Computed values

DFT (PBEsol) run on Hf4Ni7Ge6 (Im-3m), at 2.5 GPa finished: volume per atom = 14 Å³ per atom
BLYP run on Bi5SiS4 (#87) finished: volume per atom = 29 Å³ per atom
B1WC run on Ga3Al2P2Sb3 (I-4m2) finished: computed minimum direct band gap = 1.004 eV
r²SCAN0 run on MoPO4 (#63), at a pressure of 15 GPa (remark: not the ground state) finished: largest on-site spin moment = 2.612 Bohr magnetons
r2SCAN meta-GGA run on FeTa5 (#65) finished: magnetic moment = 0.1 μB/atom
DFT (PBEsol) run on PbCoMg (#129) (remark: without LO-TO splitting) finished: highest phonon wavenumber at q = 0 (without LO–TO splitting) = 261 cm⁻¹
MS-B86bl run on In3Se2S (#71) (remark: doubtful: it includes the strain energy of another functional's geometry) finished: formation energy per atom = -0.3 eV per atom
DFT-LDA run on wurtzite MgS (P63mc), started as wurtzite finished: computed energy band gap = 3.2 eV
TASK run on Cu3P (#221) finished: CBM effective mass = 0.27 mₑ
OFR2 run on Sc2NAs (#166) finished: volume per atom = 15 Å³ per atom
HSE06 hybrid DFT run on Ti2C (#164) finished: B_0 = 154 GPa
r2SCAN meta-GGA run on PdTe (Fm-3m) finished: B_0 = 103 GPa